Calculated properties

- rhombohedral AgSbS2O8 (#148): r2SCAN shifted to the HSE06 gap ordinary index no at 589 nm (E ⊥ c) 1.93, real part of the refractive index for E ∥ c at 589 nm 1.96